hexagonal CoIn2Zr6 (space group P-62m, #189) by PBEsol+DMFT => largest screened d-shell local moment in the paramagnetic phase 0.095 μB, max. d-shell μ_inst 1.455 μB
monoclinic CaMoO5Si (space group C2/c, #15) by PBEsol+DMFT => largest screened d-shell local moment in the paramagnetic phase 1.641 μB, max. d-shell μ_inst 2.125 μB
ScCoH3 (space group Cmcm) by PBEsol+DMFT => largest screened d-shell local moment in the paramagnetic phase 0.223 μB, max. d-shell μ_inst 1.367 μB, mass enhancement m*/m 1.396
HfMnIr2 (space group Fm-3m) by PBEsol+DMFT => largest screened d-shell local moment in the paramagnetic phase 4.017 μB, max. d-shell μ_inst 4.109 μB
hexagonal C2Cr4GeIn (space group P-6m2, #187), neutral Ge vacancy, 32-atom cell by PBEsol+DMFT => largest screened d-shell local moment in the paramagnetic phase 0.576 μB, max. d-shell μ_inst 2.046 μB
orthorhombic CoF3Na (space group Pnma, #62), (100)-oriented surface, 8.4 Å film by PBEsol+DMFT (remark: not the ground state) => largest screened d-shell local moment in the paramagnetic phase 2.936 μB, max. d-shell μ_inst 2.948 μB
Sc4TiIn5 (space group P4/mmm), (110) surface, 6.6 Å film by PBEsol+DMFT => largest screened d-shell local moment in the paramagnetic phase 0.850 μB, max. d-shell μ_inst 1.826 μB, mass enhancement m*/m 1.226
trigonal AuIn2NiPd (space group P3m1, #156), neutral Pd on the In site (next to 3 Au and 6 Pd), 30-atom cell by PBEsol+DMFT => largest screened d-shell local moment in the paramagnetic phase 0.080 μB, max. d-shell μ_inst 0.973 μB
Ba2FeWO6 (space group Fm-3m) by PBEsol+DMFT => largest screened d-shell local moment in the paramagnetic phase 3.828 μB, max. d-shell μ_inst 3.859 μB
orthorhombic MnPZr (space group Pnma, #62), (010)-oriented surface, 3.6 Å film by PBEsol+DMFT => largest screened d-shell local moment in the paramagnetic phase 2.275 μB, max. d-shell μ_inst 2.817 μB
cubic CoSbZn (space group F-43m, #216) by PBEsol+DMFT => largest screened d-shell local moment in the paramagnetic phase 0.207 μB, max. d-shell μ_inst 1.329 μB
cubic HfMn2Nb (space group Fm-3m, #225), (110)-oriented surface, 4.3 Å film by PBEsol+DMFT => largest screened d-shell local moment in the paramagnetic phase 1.355 μB, max. d-shell μ_inst 2.367 μB, mass enhancement m*/m 2.287
Mn2CoZn (space group P4mm), Ir substituting for Co, 1 in 8 by PBEsol+DMFT => largest screened d-shell local moment in the paramagnetic phase 2.099 μB, max. d-shell μ_inst 2.776 μB
tetragonal CuGa2Ir4Ni (space group P4/mmm, #123) by PBEsol+DMFT => largest screened d-shell local moment in the paramagnetic phase 0.360 μB, max. d-shell μ_inst 1.081 μB
cubic NiSn2 (space group Fm-3m, #225), neutral Sn on the Ni site, 24-atom cell by PBEsol+DMFT => largest screened d-shell local moment in the paramagnetic phase 0.061 μB, max. d-shell μ_inst 0.945 μB
Hf3Mn2Pd (space group P4/mmm), (101) surface, 9.0 Å film by PBEsol+DMFT => largest screened d-shell local moment in the paramagnetic phase 3.913 μB, max. d-shell μ_inst 3.985 μB